First-principles data

Task: estimate the PBEsol result for a substitutional oxygen impurity (O_C) in a sheet of C (carbon) (on 1 of 32 sublattice sites).
Answer: a-axis length 2.459 angstrom, height difference Δz between the highest and lowest atoms 0.000 angstrom, mean distance between the dopant and its 3 nearest neighbours 1.476 angstrom and areal strain based on area per atom -0.068 %